{"compound": "wurtzite ZnO with In on 8.33% of the cation sites and compensating vacancies on 4.17% of the cation sites", "system": "stress-free, one quasi-random Zn42In4O48 cell, uniform polarization reversal through the layered hexagonal structure", "method": "HSE06 on r²SCAN+rVV10 geometries", "remark": "not checked against measurements", "ferroelectric switching energy barrier [meV per formula unit]": 87.4}
{"compound": "gaseous Mo(acac)2", "system": "name: bis(acetylacetonato)molybdenum", "method": "G0W0@ωB97X-D3(BJ)//ωB97X-D3(BJ)", "remark": "not checked against measurements", "binding energy of occupied level 13, counted from the highest, with levels of like energy grouped [eV]": 13.0, "binding energy of occupied level 14, counted from the highest, with levels of like energy grouped [eV]": 13.5, "binding energy of occupied level 15, counted from the highest, with levels of like energy grouped [eV]": 13.6, "binding energy of occupied level 16, counted from the highest, with levels of like energy grouped [eV]": 14.1, "binding energy of occupied level 17, counted from the highest, with levels of like energy grouped [eV]": 14.1, "binding energy of occupied level 18, counted from the highest, with levels of like energy grouped [eV]": 14.2}
{"compound": "a-InGaZnO (In:Ga:Zn = 1:3:2)", "system": "O atom (bonded to 1 Ga and 3 Zn; 3.99 Å from the defect) at an O vacancy (charge 0; the missing O was bonded to 1 In and 2 Ga; nearest metals Ga at 1.8 Å, In at 1.8 Å, Ga at 2.8 Å, Ga at 3.3 Å and Zn at 3.3 Å)", "method": "r2SCAN", "remark": "not checked against measurements; a learned potential made the glass; with the core hole its sign may differ", "initial-state ΔBE(O 1s) vs. the O mean in the defect-free film [eV]": 0.50, "ΔEB(O 1s, initial state) with respect to the same site in the defect-free cell [eV]": -0.08}
{"compound": "elementary step Al(CH3)3* ⟶ Al(CH3)2* + CH3* on Al3Ti(110) (Al termination) precovered with 3.6 CH3CH(CH3)O/nm²", "system": "1.4 nm² cell", "method": "harmonic transition-state theory on r²SCAN+rVV10//rev-vdW-DF2", "remark": "the same calculation in rev-vdW-DF2 missed its lab check on clean surfaces' barriers; the layer rearranges into a higher form than its reference, and a lower one may exist; an adsorbed state may be short-lived; the saddle has no imaginary mode on a rigid slab", "log10 of the reverse rate constant in s⁻¹ at 300 °C, per site at unit coverages": 2.6}
{"compound": "wurtzite GaN", "space_group": "P63mc", "system": "Ir on Ga's site, charge 0, spin 1, about Cs symmetry, nucleus: Ga with 4 N at 1.93 to 1.95 Å, 3.15 Å from the atom with the most spin, mean of 2 alike", "method": "HSE06", "remark": "the isotropic part lacks core polarization", "Fermi contact term for ⁶⁹Ga [MHz]": 7.75, "Ga-69 dipolar hyperfine constant A_dip (A∥ = A_iso + 2A_dip) [MHz]": -1.09}
{"compound": "amorphous InGaZnO4", "system": "reaction Ga-O + CH3OH → Ga-OCH3 + H-O of one molecule with one Ga-O bond, at one 1.91 Å bond picked for a low transition state, with the attacked Ga bonded to 5 O, and the leaving O to 2 Ga and 1 In at angles of 104° and 105° to the bond", "method": "r²SCAN on r²SCAN+rVV10 geometries", "remark": "barely checked against measurements; a learned potential made the glass; other bonds change too; probably about 0.2 eV too low, to judge by coupled cluster on molecules; the search is unsure in glasses with a metal", "saddle-point energy (isolated molecule + pristine glass taken as zero) [eV]": 1.12}
{"compound": "AlF3_ads on platinum (111)", "method": "detailed balance with unit sticking on rev-vdW-DF2", "remark": "this method missed its lab check on binding energies", "log10 of the desorption rate constant in s⁻¹ at 200 °C": 5.7, "log10 of the desorption rate constant in s⁻¹ at 300 °C": 7.3, "log10 of the desorption rate constant in s⁻¹ at 400 °C": 8.5}
{"compound": "amorphous oxide of In and Ga in the atomic ratio 2:1", "system": "O atom (bonded to 3 In and 1 Ga; 2.60 Å from the defect) at an O vacancy (charge 0; the missing O was bonded to 2 In and 1 Ga; nearest metals In at 1.9 Å, In at 2.1 Å, Ga at 2.2 Å, In at 3.6 Å and In at 3.6 Å)", "method": "r2SCAN", "remark": "such values missed their lab check; a learned potential made the glass; it may ionize in a larger cell", "¹⁷O quadrupole coupling C_Q (eQV_zz/h) [MHz]": -3.34, "quadrupole asymmetry parameter η": 0.53}
{"compound": "silanol-terminated SiO2 (α-cristobalite, (101) face) with 4.9 single ≡Si–OH sites per nm²", "system": "O atom (in C9H17N2O3Zr; bonded to C and O; accepting an H bond from O; one of 2 alike) of the adsorbed product of the step O-Zr(C5H5)(NMe2)2* + O3 → O-Zr(NMe2)2(C5H5O3)* (earlier: ZrCp(NMe2)3 binds at O-H and loses NMe2 as HNMe2), coverage 0.61 per nm²", "method": "r²SCAN+rVV10", "remark": "the product may have lower forms", "bonded O–C distance [Å]": 1.46, "O–O bond length [Å]": 1.47, "H···acceptor distance of the hydrogen bond accepted from O [Å]": 1.99, "height h above the top non-H atom of the adsorbate-free slab [Å]": 2.0}
{"compound": "F-terminated Si(100)-(2×1) (one F per dimer atom)", "system": "N atom (bonded to 2 C and Ti, and to Si of the surface) of intact adsorbed Ti(NMe2)4, coverage 0.85 per nm²", "method": "r²SCAN ΔSCF on r²SCAN+rVV10 geometries", "remark": "its lab check passed, but had no case like this; partly dissociated, with a bond stretched by over 18%; at best metastable, as a reacted form is lower", "N 1s binding energy (referenced to the vacuum level of the adsorbate-free surface, calibrated to one measured line) [eV]": 404.92}
{"compound": "fluorinated β-Ga2O3(010), θ(F) = 11.6 nm⁻²", "system": "ligand transfer F* + CH3COCl → Cl* + CH3COF, which hands Cl to a top Ga atom (originally bonded to 3 F and 2 O), 1.37 nm² cell", "method": "r²SCAN+rVV10", "remark": "the saddle covers only part of the step; the surface is metastable, as it has a lower form", "Bader charge of the reacting Ga atom at the transition state [e]": 2.03, "Bader charge of the reacting F atom at the transition state [e]": -0.71, "Bader charge of the reacting C atom at the transition state [e]": 1.31, "Bader charge of the reacting Cl atom at the transition state [e]": -0.54}
{"compound": "amorphous oxide of Ga and Zn in the atomic ratio 1:1", "system": "Ga atom (bonded to 4 O; 3.33 Å from the defect) at an O vacancy holding one H (charge +1; as H on metal; the missing O was bonded to 2 Ga and 1 Zn; nearest metals Zn at 1.9 Å, Ga at 2.0 Å, Ga at 3.1 Å, Zn at 3.3 Å and Zn at 3.5 Å)", "method": "HSE06 on r²SCAN geometries", "remark": "such values missed their lab check; a learned potential made the glass", "nuclear quadrupole coupling constant C_Q of ⁷¹Ga [MHz]": -20.9}